bare (0001)-oriented ruthenium surface, surface Ru atom (bonded to 9 Ru, and to F of the adsorbate; level with the adsorbate-free surface's top heavy atom; one of 6 alike) beside reacted XeF2 (split into Xe (on Ru) and 2 × F (on Ru)), adsorbed at a surface density of 0.99 × 10¹⁴ per cm² by RPBE ΔSCF on r²SCAN+rVV10 geometries (remark: its lab check passed, but had no case like this; other products may be lower) -> Ru 3d5/2 XPS peak position on a Fermi-referenced binding-energy scale calibrated with one measured line 279.71 eV, EB(Ru 3d5/2) − EB(substrate Ru 3d5/2) -0.29 eV